Calculated properties

With optB88-vdW, we obtain for scheelite strontium tungstate (+1.2% uniaxial strain along [001]) a CBM effective mass of 2.96 m₀. Calculations on AlB<sub>5</sub>P<sub>6</sub> (No. 38) with PBE+D3(BJ) yield a CBM effective mass of 0.19 m₀. With rev-vdW-DF2, we obtain for CsKGe2Br6 (Pm) a CBM effective mass of 0.58 m₀. With PBE+D3(BJ), we obtain for palladium thiophosphate (No. 164) (-1.5% uniaxial strain along [1-100]) a CBM effective mass of 1.07 m₀. Calculations on calcite-type scandium borate (+1.2% shear strain between [0001] and [1-100]) with GGA-PBEsol (remark: doubtful) yield a CBM effective mass of 1.39 m₀. With r²SCAN+rVV10, we obtain for fluorite TiO2 (Fm-3m) a CBM effective mass of 0.81 m₀. Experimentally, TiO2 (anatase, I41/amd) has an electron mass of 1 m_e (single crystal). Calculations on hafnium silicate (No. 186) with AM05 yield a CBM effective mass of 0.56 m₀. With GGA-PBEsol, we obtain for YGaIn<sub>2</sub>N<sub>4</sub> (No. 6) (+2% uniaxial strain along [001]) a CBM effective mass of 0.11 m₀. Calculations on an ultrathin sheet of Bi<sub>2</sub>SbAsSe<sub>3</sub>Te<sub>3</sub> (-1% biaxial strain in its plane) with GGA-PBEsol yield a CBM effective mass of 0.10 m₀. Calculations on Sn3SiO8 (R-3) with r²SCAN yield a CBM effective mass of 0.21 m₀. Calculations on an ultrathin sheet of Hf<sub>3</sub>S<sub>4</sub>Se<sub>2</sub> (-1.5% biaxial strain in its plane) with GGA-PBE (remark: doubtful) yield a CBM effective mass of 0.37 m₀. Calculations on PZT 50/50 (No. 123) (at 5 GPa) with LAK (remark: doubtful) yield a CBM effective mass of 0.85 m₀.